DFT results

Calculations on CdTe with PBEsol+D3(BJ) yield a calculated minimum vertical band gap of 0.853 eV. Measurements on it find a band gap of 1.5 eV (sphalerite, at Γ). With DFT-PBE, we obtain for Ge5Si2C3 (R3m) (remark: without LO-TO splitting) an ω$_{max}$(Γ) of 736 cm-1. Calculations on Cs$_{5}$RbI$_{6}$ (#10) with hybrid DFT (HSE06) yield a calculated minimum vertical band gap of 4.685 eV. With DFT-PBE, we obtain for PbZnSSe (#123) (P = 2 GPa) a cell volume per atom of 23 Å³ per atom. Calculations on Ge$_{2}$SbAsTe$_{5}$ (#156) ((0001) biaxial strain, ε = -1%) with rev-vdW-DF2 yield a unit-cell edge length a of 4.170 Å, a c of 17.07 Å, a density of 6.329 g cm⁻³, an avg. NN distance r$_{NN}$ of 2.946 Å, a shortest Ge–X distance (X in the first shell) of 2.951 Å and a longest Ge bond length in the first coordination shell of 2.998 Å. Calculations on MgCd4O5 (Cm) (-1% uniaxial strain along [010]) with DFT-PBEsol (remark: doubtful: the gap is so narrow that the bands may be crossed or inverted) yield a calculated E$_{gap}$ of 0.1 eV. With DFT-PBEsol, we obtain for HfGe$_{3}$O$_{8}$ (#47) a calculated E$_{gap}$ of 1.0 eV. With PBE+U, we obtain for RbNaVO$_{3}$ (#63) a largest single-site spin moment (m$_{max}$) of 1.060 μ_B.